compound	case	theory	remark	apparent activation energy relative to the separated reactants [eV]	Ea from the adsorbed state [eV]	inhibitor-induced shift in transition-state energy (inhibited minus uninhibited surface, each at its best site) [eV]
clean (110) facet of W	reaction ZrCp(NMe2)3 → C11H22N3Zr* + H* (by C-H scission; ZrCp(NMe2)3 = (cyclopentadienyl)tris(dimethylamido)zirconium) at a full inhibitor layer of (dimethylamino)trimethylsilane (bound by SiMe3(NMe2) → SiC5H14N* + ½ H2; 2.0 per nm²), less one molecule per cell,, simulation cell cross-section 1.48 nm²	optB88-vdW//r2SCAN+rVV10	not checked against measurements; an unconfirmed saddle	-1.33	0.46	1.48